DFT results

Crystal  Space group  Case  Functional  Percentage ratio of third-order to harmonic forces under classical thermal sampling  Percentage contribution of four-phonon processes to the scattering of heat-carrying phonons  Percentage contribution of tunneling to thermal conductivity
ZnIn2Se4  P-42m  at 600 K  r2SCAN+rVV10  28  20  4
ScOF  P21/c  at 600 K  DFT (r2SCAN)  22  12  23
BaMg<sub>2</sub>Sb<sub>2</sub>  I4/mmm, No. 139  300 K  r2SCAN+rVV10  20  16  3
BaSrSi  Pnma, No. 62  300 K  DFT (r2SCAN)  20  7  11